The C–Sb complex (C_Si–Sb_Si) in diamond cubic Si in Fd3̄m (charge 0, spin 1/2, about C3v symmetry, nucleus: Si with 4 Si at 2.34 to 2.36 Å, 6.38 Å from the atom with the most spin, mean of 3 alike) was studied in DD-PBE0 on HSE06 geometries, where its Voronoi atomic spin population ρ equals 0.017 electrons.